r²SCAN run on NbTiBaKO6 (Pm, no. 6) finished: net moment = 0.00 μB/atom
LDA run on RbAuZn (P-3m1) finished: bulk modulus = 31 GPa
r2SCAN+rVV10 run on ErSCl (Pmmn, no. 59) finished: shear modulus = 20 GPa, Young's modulus = 50 GPa
r2SCAN+rVV10 run on TlGeTe2 (I4/mcm), (100) surface finished: surface energy = 0.34 J/m2
r²SCAN run on ScAl7P8 (P-4m2), (118) surface finished: ionization energy = 5.80 eV
vdW-DF3-opt2 run on ZrW2O8 (C2/c) finished: density = 7.02 g/cm³, energy above competing phases = 71 meV/atom; vs observed: ZrW2O8 (cubic, ordered, P213): density 5.0345 g/cm³ (0.3 K)
r2SCAN+rVV10 run on Te5S (C2, no. 5) finished: density = 5.75 g/cm³, energy above competing phases = 14 meV/atom, cohesive energy = 2.59 eV/atom
the Boltzmann equation for a metal (r2SCAN, scaled by Ziman's formula, with PBEsol's spin-orbit correction) run on ReTi2Si6 (C222, no. 21), spin-orbit: if heavy finished: phonon-limited resistivity at 77 K by Ziman's formula in r2SCAN, with any correction for spin-orbit coupling = 2.80 μΩ cm
HSE06 run on Fe2Se3S (Pmn21) finished: calculated least direct gap = 2.09 eV
r2SCAN+U run on Li2TiO3 (C2/c) finished: shear modulus = 98 GPa, Young's modulus = 236 GPa
r²SCAN run on Zr6Mg2CN7 (Fm-3m, no. 225) finished: least plasma energy over polarisations = 5.45 eV, ratio of the second-greatest to the greatest of the three principal plasma energies = 1, share of sunlight that a flat surface absorbs = 47 %, transmittance of daylight through a film 200 nm thick = 7 %, plasmonic quality −ε1/ε2 at 555 nm = 0.00, reflectance at 555 nm = 13 %
r²SCAN run on Ba5C24F8 (P3, no. 143) finished: calculated band gap = 0.00 eV